DFT results

| Formula | Symmetry | Case | expt. | Theory | Result |
|---|---|---|---|---|---|
| CuGa₂AsTe₂ | Cmc2₁ | - | - | r2SCAN+rVV10 | volume 25.7 Å³ per atom |
| In₃AlP₄ | P4̄3m | - | - | r2SCAN | lattice thermal conductivity along a at 300 K by the Boltzmann equation in r2SCAN 37.94 W/(m K); lattice thermal conductivity along b at 300 K by the Boltzmann equation in r2SCAN 37.94 W/(m K); lattice thermal conductivity along c at 300 K by the Boltzmann equation in r2SCAN 37.94 W/(m K); free path beyond which half of the heat is carried at 300 K by the Boltzmann equation in r2SCAN 420.8 nm; mean lattice thermal conductivity with one isotope of each element at 300 K by the Boltzmann equation in r2SCAN 38.20 W/(m K); share of the heat-carrying phonons' scattering that is by four-phonon collisions at 300 K by the Boltzmann equation in r2SCAN 17.3 % |
| In₄Sb₂Se₉ | P3̄c1 | - | - | strained cells' levels (r2SCAN, without spin-orbit coupling) | electrons' deformation potential 3.7 eV |
| Ta₂Pd₃Se₈ | Pbam | - | - | r2SCAN | lattice thermal conductivity in its best direction at 300 K by the Boltzmann equation in r2SCAN 20.13 W/(m K) |
| TbMnSi | Pnma | - | - | r2SCAN | bulk modulus 84 GPa |
| Sr3As4 | Fdd2 | - | - | DD-r2SCANH with spin-orbit coupling | calculated band gap 1.29 eV |
| Mo4Ru | R-3m | - | - | r2SCAN | density 10.54 g/cm³; energy above competing phases 129 meV/atom; cohesive energy 5.65 eV/atom; states at Fermi level 1.03 per eV per atom |
| Ba₅Ta₄O₁₅ | P3̄m1 | - | - | G0W0@r2SCAN, with spin-orbit coupling where it matters, at 300 K | density-of-states mass of the holes by G0W0 4.60 mₑ |
| YCu2ScTe4 | P2/m | - | - | r2SCAN+rVV10 | density 5.98 g/cm³; energy above competing phases 29 meV/atom; cohesive energy 4.33 eV/atom |
| ScZrBi | I4/mmm | - | - | r2SCAN+rVV10 | bulk modulus 82 GPa |
| Ta₃NbC | C2/m | - | - | r2SCAN | shear modulus 83 GPa; Young's modulus 221 GPa |
| Mn₄FeGe | C2/m | wavelength: 633, thickness: 10 | - | r2SCAN | least plasma energy over polarisations 2.10 eV; ratio of the second-greatest to the greatest of the three principal plasma energies 0.89; reflectance at 633 nm 56 %; plasmonic quality −ε1/ε2 at 633 nm 0.00; lightness L* 79; redness a* 0.00 |
| SrCa₃O₄ | R3̄m | - | - | r2SCAN, quasi-harmonic to first order | mean linear thermal expansion at 300 K by r2SCAN 12.41 10⁻⁶/K; mean linear thermal expansion from 300 to 1000 K by r2SCAN 13.7 10⁻⁶/K; mean Grüneisen parameter at 300 K by r2SCAN 1.64; thermal pressure coefficient at 300 K by r2SCAN 3.97 MPa/K |
| Mg₂ZrCu | I4/mmm | - | - | r2SCAN | bulk modulus 72 GPa |
| SrMnS₂ | Pnma | - | - | r2SCAN+rVV10 | largest atomic moment 4.03 μB; magnetisation 0.00 T; lead of parallel spins over the best other order -146 meV per magnetic atom |
| Sr₄ZrTi₃O₁₂ | I4mm | gap: own | - | r2SCAN with the gap of HSE06, with independent particles | highest principal long-wave refractive index 2.13; energy of the single oscillator that stands for its dispersion 7.9 eV |
| (21̄1̄1) Fe₁₀Al₆B surface | P3̄1m | - | - | r2SCAN | surface energy 2.04 J/m² |
| ScB₃O₆ | C2 | - | - | r2SCAN+rVV10 | shear modulus 27 GPa; Young's modulus 73 GPa |
| TaV3 | Fm-3m | - | - | r2SCAN | root-mean-square Fermi velocity 2.70 10⁵ m/s; plasma frequency along a 3.76 eV; plasma frequency along b 3.76 eV; plasma frequency along c 3.76 eV |
| GdMn₃V₄O₁₂ | Im3̄ | - | - | r2SCAN | calculated band gap 0.00 eV |
| EuIrSi3 | I4mm | (112) surface | - | r2SCAN | surface energy 1.37 J/m² |
| BaGa₄O₇ | C2/c | temperature: 300 | - | r2SCAN | lattice thermal conductivity in its best direction at 300 K by the Boltzmann equation in r2SCAN 6.26 W/(m K); mean lattice thermal conductivity with one isotope of each element at 300 K by the Boltzmann equation in r2SCAN 4.69 W/(m K); share of the heat-carrying phonons' scattering that is by four-phonon collisions at 300 K by the Boltzmann equation in r2SCAN 11.0 %; free path beyond which half of the heat is carried at 300 K by the Boltzmann equation in r2SCAN 53.8 nm; lattice thermal conductivity along a at 300 K by the Boltzmann equation in r2SCAN 3.91 W/(m K); lattice thermal conductivity along b at 300 K by the Boltzmann equation in r2SCAN 3.87 W/(m K) |
| B3 MgO | - | - | MgO (cubic, Fm-3m): Young's modulus 320 GPa; MgO (rock salt, Fm-3m): shear modulus 130 GPa (293 K) | r2SCAN+rVV10 | shear modulus 50 GPa; Young's modulus 133 GPa |
| Cd4Te3Se | Pmm2 | - | - | r2SCAN+rVV10 | volume 33.0 Å³ per atom |
| Zn₂SnO₄ | R3̄ | - | - | r2SCAN | Young's modulus 93 GPa |
| Ba₃SnN | P6₃/mmc | - | - | HSE06 | formation energy -0.59 eV per atom |
| RbLaSi(CN2)4 | I-4 | - | - | HSE06 | calculated least direct gap 5.92 eV |
| KZnAs | P6₃/mmc | bands: hse06, direction: fastest, kelvin: 300, field: 100, length: 50 | - | ensemble Monte Carlo (on r2SCAN's valleys corrected by HSE06) | mean velocity of electrons over their first 50 nm at 100 kV/cm 4.66 10⁷ cm/s; electron mobility along the field by Monte Carlo 1800 cm²/(V s) |
| CaAg2Ge2 | I4/mmm | (112) surface | - | PBEsol | work function 4.29 eV |
| Sr₂CuGa | R3m | - | - | phonons alone in PBEsol, at 300 K | mean free path of electrons at 300 K 7.5 nm |
| Tb₅AsSe₅ | C2/m | - | - | r2SCAN+rVV10 | density 7.38 g/cm³; energy above competing phases -10 meV/atom; states at Fermi level 0.27 per eV per atom |
| AgGaTeSe | Cc | - | - | AMSET without the carriers' screening of phonons (r2SCAN's bands fitted to HSE06's, with spin-orbit coupling) | Seebeck coefficient with 10¹⁹ electrons per cm³ at 600 K by AMSET -138 μV/K; rate at which polar phonons scatter electrons in the pure crystal at 600 K 39.7 per ps; share of polar phonons in the pure crystal's scattering of electrons at 600 K 93 % |